DFT results

Formula  System  Method  Remark  G(products) − G(reactants) at 25 °C with each gas at 1 bar [eV]  G(products) − G(reactants) at 400 °C with each gas at 1 bar [eV]  G(products) − G(reactants) at 900 °C with each gas at 1 bar [eV]
amorphous AlN  reaction Al-N + H2S → Al-SH + H-N of one molecule with one Al-N bond, at one 1.81 Å bond picked for a low transition state and for a low product, with the attacked Al bonded to 4 N, and the leaving N to 4 Al at angles of 86°, 109° and 126° to the bond  r2SCAN+rVV10  this method missed its lab check on reaction energies; a learned potential made the glass; other bonds change too; the search is unsure in glasses with a metal; the attacked bond doesn't fully break  0.98  1.67  2.57
amorphous GeSe  reaction Ge-Se + NH3 → Ge-NH2 + H-Se of one molecule with one Ge-Se bond, at one 2.43 Å bond picked for a low transition state, with the attacked Ge bonded to 2 Se and 2 Ge, and the leaving Se to 2 Ge at an angle of 94° to the bond  r2SCAN+rVV10  this method missed its lab check on reaction energies; a learned potential made the glass; other bonds change too  0.88  1.50  2.26
amorphous Zr2Al2O7  reaction Zr-O + NH3 → Zr-NH2 + H-O of one molecule with one Zr-O bond, at one 2.17 Å bond picked as typical, with the attacked Zr bonded to 8 O, and the leaving O to 1 Al and 2 Zr at angles of 97° and 112° to the bond  r2SCAN+rVV10  this method missed its lab check on reaction energies; a learned potential made the glass; other bonds change too; the search is unsure in glasses with a metal; the attacked bond doesn't fully break  3.17  3.87  4.76
La2O3 (amorphous)  reaction La-O + CH3OH → La-OCH3 + H-O of one molecule with one La-O bond, at one 2.36 Å bond picked for a low transition state, with the attacked La bonded to 6 O, and the leaving O to 4 La at angles of 98°, 102° and 103° to the bond  r2SCAN+rVV10  this method missed its lab check on reaction energies; a learned potential made the glass; other bonds change too; the search is unsure in glasses with a metal; the molecule falls apart with no barrier; the attacked bond doesn't fully break  -0.46  0.23  1.09
GeS2 (amorphous)  reaction Ge-S + HCl → Ge-Cl + H-S of one molecule with one Ge-S bond, at one 2.34 Å bond picked for a low transition state, with the attacked Ge bonded to 2 S, and the leaving S to 2 Ge at an angle of 83° to the bond  r2SCAN+rVV10  this method missed its lab check on reaction energies; a learned potential made the glass  -0.23  0.28  0.92
hydrogenated a-C containing 36 atom % H (C96H54 supercell)  reaction C=C + HCl → C(Cl)-CH of one molecule with one C=C bond, at one 1.36 Å bond picked as typical, with the attacked C bonded to 3 C, and the double bond's other C to 3 C at angles of 117° and 117° to the bond  r2SCAN+rVV10  this method missed its lab check on reaction energies; the glass is a bond-switching model  1.91  2.57  3.43
TeO2 (amorphous)  reaction Te-O + NH3 → Te-NH2 + H-O of one molecule with one Te-O bond, at one 1.84 Å bond picked for a low transition state, with the attacked Te bonded to 4 O, and the leaving O to 1 Te  r2SCAN+rVV10  this method missed its lab check on reaction energies; a learned potential made the glass; the attacked bond doesn't fully break  1.00  1.64  2.44
amorphous TiSi2O6  reaction Si-O + H2O → Si-OH + H-O of one molecule with one Si-O bond, at one 1.61 Å bond picked as typical, with the attacked Si bonded to 4 O, and the leaving O to 2 Si at an angle of 134° to the bond  r2SCAN+rVV10  this method missed its lab check on reaction energies; a learned potential made the glass; other bonds change too; the search is unsure in glasses with a metal; the attacked bond doesn't fully break; counted from a lower form of the glass  0.85  1.50  2.34